DFT results

## LuMoO4 [P-1], temperature: 300
Boltzmann equation in r2SCAN results
mean lattice thermal conductivity in r2SCAN at 300 K: 7.75 W/(m K)
lattice thermal conductivity in its worst direction at 300 K by the Boltzmann equation in r2SCAN: 5.56 W/(m K)
ratio of the best direction's lattice thermal conductivity to the worst's at 300 K by the Boltzmann equation in r2SCAN: 1.76
mean width of the phonons, as a share of their frequency, at 300 K by the Boltzmann equation in r2SCAN: 1.60 %
share of the lattice thermal conductivity that is tunnelling between modes at 300 K by the Boltzmann equation in r2SCAN: 3.18 %

## zircon-type tantalum borate
r2SCAN meta-GGA results
computed band gap: 4.04 eV